- Ca4Ti3O10 in Pbca: HSE06 net magnetic moment 0.00 μB per atom
- VWO5 in No. 19: r2SCAN+U formation energy -2.27 eV per atom
- Ba2CuNbO6 in No. 225: HSE06 theoretical least direct gap 2.09 eV
- Mo3Pd25In4 in No. 221: r2SCAN bulk modulus 186 GPa
- ZrMo2O8 (zirconium molybdate) in No. 31: HSE06 theoretical least direct gap 4.97 eV, density 3.39 g/cm³, energy above competing phases -44 meV/atom [measured: ZrMo2O8 (monoclinic, C2/c): density = 4.771 g/cm³ (powder, X-ray density, X-ray diffraction)]
- WOsIr2 in No. 10: PBEsol theoretical band gap 0.00 eV
- CH3NH3TlGe2Cl6 in No. 1: r2SCAN+rVV10 density 3.14 g/cm³, energy above competing phases 31 meV/atom, cohesive energy 3.39 eV/atom
- SrCrO4 (strontium chromate) in No. 230: r2SCAN+rVV10 net magnetic moment 0.00 μB per atom
- Mn2FeSbO6 in P21/c: r2SCAN+U volume 10.8 Å³ per atom
- GeSi2C3 in No. 36: a fit to the RPA's screening (on r2SCAN's bands) inverse range of the screening 1.43 Å⁻¹
- Cs2AgYCl6 in No. 225: r2SCAN+rVV10 density-of-states mass of the electrons 2.29 mₑ, density-of-states mass of the holes 9.20 mₑ, electrons' least distance to the next band, among the states near their edge 0.00 eV, electron mass in the lightest direction 1.14 mₑ, electron mass in the heaviest direction 1.14 mₑ, distance from the electrons' edge to the other spin's 0.00 eV
- Nb2Mo2MnBeAlSi in No. 46: r2SCAN net magnetic moment 0.00 μB per atom
- Ti2Ru2PtTe in No. 139: r2SCAN density 8.95 g/cm³, energy above competing phases 200 meV/atom, cohesive energy 5.55 eV/atom, states at Fermi level 0.52 per eV per atom
- Cr3Ru2HgGe in P4/nmm: r2SCAN volume 14.9 Å³ per atom
- Ruddlesden–Popper Sr3Ti2O7: r2SCAN formation energy -3.41 eV per atom
- KIn3C2 in No. 47: r2SCAN formation energy -0.14 eV per atom
- PrPt2(331) surface in No. 227: r2SCAN work function 3.43 eV
- Bi2Mg15Cd8Se23 in No. 1: HSEsol theoretical band gap with spin-orbit coupling 0.79 eV, density 4.43 g/cm³, energy above competing phases 91 meV/atom
- Y2ZrO5 in No. 62: r2SCAN volume 11.8 Å³ per atom
- ZrN in P63/mmc: r2SCAN net magnetic moment 0.00 μB per atom
- RhPd3In3Ga(100) surface in No. 129: r2SCAN work function 4.60 eV
- ordered Ta0.5Nb0.5N in No. 187, face: (0 0 1): r2SCAN surface energy of the lowest termination of (001) 3.45 J/m², work function of the lowest termination of (001) 5.51 eV
- Fe5Co9NiSi5(010) surface in No. 44: RPBE adsorption energy of H by RPBE -0.58 eV, adsorption energy of OH by RPBE -0.09 eV, adsorption energy of H less that of OH by RPBE -0.48 eV
- ScVO4 in Cmcm: r2SCAN+rVV10 net magnetic moment 0.00 μB per atom